First-principles data

Formula & Space group & Functional & Result \\
\hline
Cs2CuMnBr6 & P4/nmm & r2SCAN+U+rVV10 & occupation n_4p per Br atom 5.6; VBM-referenced center of mass of the occupied Br 4p partial DOS -2.11 eV \\
ordered Ba0.5Ca0.5Ag2 & P6/mmm, hexagonal & DFT-r2SCAN & intraband plasma frequency 3.97 eV; root-mean-square Fermi velocity 7.34 ×10⁵ m/s; product of electrical resistivity ρ and carrier mean free path λ 24.2 ×10⁻¹⁶ Ω m²; minimum plasma frequency 2.93 eV; maximum plasma frequency 4.40 eV; ρ × λ (best axis) 20.0 ×10⁻¹⁶ Ω m² \\
Al2Pd4Ti3 & C2/m, monoclinic & DFT-r2SCAN & occupation n_3d per Ti atom 2.8; centre of gravity of the occupied Ti 3d states with respect to the Fermi energy -2.01 eV; occupation n_4d per Pd atom 9.2; centre of gravity of the occupied Pd 4d states with respect to the Fermi energy -3.97 eV; occupation n_3p per Al atom 2.5; centre of gravity of the occupied Al 3p states with respect to the Fermi energy -3.19 eV \\
PdSc3 & Immm, orthorhombic & DFT-r2SCAN & formation energy -0.44 eV/atom \\
AlCNb3 & Cmcm, orthorhombic & DFT-r2SCAN & niobium 4d density of states at the Fermi energy per eV per niobium atom 0.59; aluminum 3p density of states at the Fermi energy per eV per aluminum atom 0.099; carbon 2p density of states at the Fermi energy per eV per carbon atom 0.066 \\
Ho3Rh9Sn3Si2 & P-62m & DFT-r2SCAN & formation energy -0.96 eV/atom \\
CrVW2 & Fm-3m, cubic & DFT-r2SCAN & L* 80; CIE a* 0.00; colour coordinate b* -1; chroma C* 1 \\
Ca5Pd2Pt & I4/mcm, tetragonal & DFT-r2SCAN & intraband plasma frequency 2.36 eV; root-mean-square Fermi velocity 3.12 ×10⁵ m/s; product of electrical resistivity ρ and carrier mean free path λ 31.4 ×10⁻¹⁶ Ω m²; minimum plasma frequency 2.17 eV; maximum plasma frequency 2.71 eV; ρ × λ (best axis) 25.1 ×10⁻¹⁶ Ω m² \\
BaCuAl6 & P4/mmm & DFT-r2SCAN & R(450 nm) 61 %; R(550 nm) 57 %; R(633 nm) 56 %; R(650 nm) 55 % \\
GaIn2Ti9 & P4/mmm, tetragonal & DFT-r2SCAN & interband ε2 at 0.5 eV 20; interband ε2 at 0.75 eV 27; interband ε2 at 1 eV 31; interband ε2 at 1.25 eV 30; interband ε2 at 1.5 eV 31; interband ε2 at 2 eV 24 \\
CrF4Tl & C2/c, monoclinic & DFT-HSE06 & computed Eg 4.51 eV \\
IrPdRh2 & R-3m, rhombohedral & DFT-r2SCAN & EFG tensor eigenvalue Vzz for Rh 0.46 ×10²¹ V/m²; EFG asymmetry parameter η at the Rh site 0.00; EFG tensor eigenvalue Vzz for Pd 3.18 ×10²¹ V/m²; EFG asymmetry parameter η at the Pd site 0.00; magnitude of CQ(Pd) 50.8 MHz; highest zero-field quadrupole resonance frequency of the Pd nuclei 15.2 MHz \\
Th7Ru3 & P63mc & DFT-r2SCAN & occupation n_6d per Th atom 2.8; centre of gravity of the occupied Th 6d states with respect to the Fermi energy -1.95 eV; occupation n_5f per Th atom 0.5; centre of gravity of the occupied Th 5f states with respect to the Fermi energy -1.58 eV; occupation n_4d per Ru atom 7.3; centre of gravity of the occupied Ru 4d states with respect to the Fermi energy -2.52 eV \\
Ag4Al5Ba2Li & Amm2, orthorhombic & DFT-r2SCAN & ε′(633 nm) -2.5; Im(ε) at 633 nm 25 \\
Se6Sr2Tl3U & C2/m, monoclinic & r2SCAN+rVV10 & energy above the ground-state hull 0.0 meV/atom; cohesion energy 4.16 eV/atom; density 6.76 g/cm³; E_form (SOC) -1.367 eV/atom \\
Cd2OSe & Cmc21, orthorhombic & DFT-r2SCAN & average Bader volume of Cd 18.5 Å3; average Bader volume of O 14.7 Å3; average Bader volume of Se 29.6 Å3 \\